First-principles data

the reaction Al(acac)I* → AlI* + acac* on Al/Ir-terminated IrAl(110), acac: acetylacetonate by r2SCAN+rVV10//rev-vdW-DF2 (remark: this method puts whole depositions too far uphill) -> reaction energy at infinite separation of the adsorbed species 0.94 eV
rock-salt Al₀.₆₇Sc₀.₃₃N doped with 4.17 at.% La (cation basis), zero pressure, one Al₃₀Sc₁₆La₂N₄₈ SQS by r2SCAN+rVV10 -> effective CN of Al 5.6, average bond distance of Al to its bonded neighbors 2.079 Å, effective CN of Sc 5.8, average bond distance of Sc to its bonded neighbors 2.181 Å, effective CN of La 5.9, average bond distance of La to its bonded neighbors 2.331 Å
nitrogen–tellurium neutral-atom pair in isolation, lowest-energy state found, with respect to the isolated atoms by scalar-relativistic LDA (remark: not checked against measurements) -> E_int at R = 1.6 Å -2.926 eV, E_int at R = 1.8 Å -4.402 eV
the gas-phase dissociative electron attachment e⁻ + C2HF5 → CF3CHF⁻ + F, parent molecule: pentafluoroethane by r2SCAN-D4//ωB97X-D3(BJ) (remark: not checked against measurements) -> thermochemical threshold at 0 K 3.58 eV
beta-Si₃N₄, B-for-Si substitution adjacent to a missing N atom, charge +1, spin 1/2, on the N site with 3 Si at a mean 1.73 Å, about Cs symmetry, nucleus: B with 3 N at 1.47 to 1.50 Å, part of the defect, 3.67 Å from the atom with the most spin by r2SCAN on HSE06 geometries (remark: this charge is never the stable one; in a test radical the isotropic part was over 25% off the all-electron value) -> ¹¹B isotropic HFCC 0.16 MHz, b(¹¹B) (A∥ = a + 2b) 0.55 MHz
bare Mo(110), O atom (bonded to N, and to 2 Mo of the surface) of intact adsorbed NO, coverage 0.89 per nm² by r2SCAN ΔSCF on r2SCAN+rVV10 geometries (remark: not checked against measurements) -> EB(O 1s) + Φ(adsorbate-free surface) − EB(O 1s of O bonded to 2 H in gas-phase H₂O) -3.94 eV, initial-state O 1s binding energy shift (vs. O bound to 2 H in gaseous H₂O, work function of the adsorbate-free surface added) 2.11 eV, O 1s binding-energy shift due to final-state effects, relative to oxygen bonded to 2 hydrogen atoms in gaseous H₂O, after adding the work function of the surface without adsorbates -6.05 eV
Cu₂O(100) model of the Cu native oxide, with 5.6 bridging OH sites per nm², reaction [C4H9S]* + Ru(tmm)(CO)3 → [C4H9S]Ru(tmm)(CO)2* + CO (Ru(tmm)(CO)3 = tricarbonyl(trimethylenemethane)ruthenium) at a full inhibitor layer of butanethiol (bound by BuSH + OH* → C4H9S* + H2O; 5.6 per nm²), supercell area of 1.43 nm² by HSE06-D3(BJ)//r2SCAN+rVV10 (remark: not checked against measurements; from a constrained structure, not a true saddle) -> ETS relative to the separated reactants 5.96 eV, reaction barrier from the adsorbed state 6.33 eV
*CH₃CH + *O → *CH₂CH + *OH on Pt(111) by harmonic transition-state theory on rev-vdW-DF2 (remark: this method missed its lab check on barriers) -> 200 °C forward rate constant per site at unit coverages, log10(k/s⁻¹) 2.5, 300 °C forward rate constant per site at unit coverages, log10(k/s⁻¹) 4.4, 400 °C forward rate constant per site at unit coverages, log10(k/s⁻¹) 5.7, log₁₀(k_−1/s⁻¹), reverse step, per site with θ = 1 for each reacting adsorbate, T = 300 °C 2.9